Computed values

compound	system	theory	remark	result
cubic ZnS (F-43m) doped with Cl on 6.25% of the S sites (1.6×10²¹ cm⁻³)	periodically repeated neutral dopants, lattice constants fixed at the undoped r2SCAN values, no SOC	r2SCAN	the same calculation in HSE06 missed its lab check; the sampled k-points may miss some valleys	Fermi level above the valence band edge 3.799 eV; rise of the absorption edge 1.240 eV; optical effective mass of the electrons 0.498 m_e; unscreened plasma energy 2.10 eV
orthorhombic Pmc2₁ MgZnO2 with Al at 1.3×10²¹ cm⁻³ on 6.25% of Zn sites	ordered alloy, periodic dopants in charge state q = 0, undoped lattice parameters from r2SCAN, w/o SOC	r2SCAN	the same calculation in HSE06 missed its lab check	Fermi level above the valence band edge 3.729 eV; rise of the absorption edge 1.084 eV; optical effective mass of the electrons 0.507 m_e; unscreened plasma energy 1.90 eV
crystalline InGaZnO4 (R3m) at a substitutional B doping level of 1.4×10²¹/cm³ (Zn-site fraction 11.1%)	non-SOC calculation, crystal with distinct Ga and Zn layers, ordered array of charge-neutral dopants, local symmetry Cs, undoped lattice constants from r2SCAN	LAK on r2SCAN geometries	the same calculation in HSE06 missed its lab check; another form is close in energy, and other methods may prefer it	Fermi level above the valence band edge 3.287 eV; rise of the absorption edge 1.320 eV; optical effective mass of the electrons 0.475 m_e; unscreened plasma energy 1.99 eV
silicon-doped Zn2SnO4 (P4122) with Si substituting on 3.12% of Zn sites (7.7×10²⁰ cm⁻³)	neutral dopant in a periodic supercell, site coordinated by 4 O, undoped r2SCAN lattice parameters, site symmetry 2, without SOC	r2SCAN	the same calculation in HSE06 missed its lab check; another form is close in energy, and other methods may prefer it	Fermi level above the valence band edge 3.278 eV; rise of the absorption edge 1.266 eV; optical effective mass of the electrons 0.476 m_e; unscreened plasma energy 2.11 eV
crystalline InAlP2 (P-4m2) with 6.8×10²⁰ cm⁻³ of Si impurities at 6.25% Al-site occupancy	ordered alloy, periodic dopants in charge state q = 0, undoped lattice parameters from r2SCAN, w/o SOC	TASK on r2SCAN geometries	the same calculation in HSE06 missed its lab check; the sampled k-points may miss some valleys	Fermi level above the valence band edge 2.630 eV; optical effective mass of the electrons 0.529 m_e; unscreened plasma energy 1.33 eV
Sb-site-doped InSb (F-43m) with 9.0×10²⁰ Se atoms per cm³ (6.25% of that sublattice)	neutral dopants in a periodic supercell, lattice constants fixed at the undoped r2SCAN+rVV10 values, without SOC	HSE06 on r2SCAN geometries	this method missed its lab check; the Fermi level is uncertain; the sampled k-points may miss some valleys	Fermi level above the valence band edge 1.314 eV; rise of the absorption edge 1.097 eV
R3m InGaZnO4 with Ti substituted for 4% of the In atoms (4.9×10²⁰ cm⁻³)	crystal with separate Ga and Zn layers, neutral dopants in a periodic supercell, undoped r2SCAN lattice parameters, without SOC	r2SCAN	the same calculation in HSE06 missed its lab check	Fermi level above the valence band edge 2.496 eV; rise of the absorption edge 0.754 eV; optical effective mass of the electrons 0.452 m_e; unscreened plasma energy 1.22 eV
P-site-doped BP (F-43m) with 6.7×10²⁰ S atoms per cm³ (1.56% of that sublattice)	periodically repeated neutral dopants, lattice constants fixed at the undoped r2SCAN values, no SOC	LAK on r2SCAN geometries	the same calculation in HSE06 missed its lab check	Fermi level above the valence band edge 1.925 eV; optical effective mass of the electrons 0.389 m_e; unscreened plasma energy 1.54 eV
cubic BN (F-43m) doped with Sn on 6.25% of the B sites (5.3×10²¹ cm⁻³)	periodically repeated neutral dopants, lattice constants fixed at the undoped r2SCAN values, no SOC	HSE06 on r2SCAN geometries	this method missed its lab check; the Fermi level is uncertain	Fermi level above the valence band edge 6.375 eV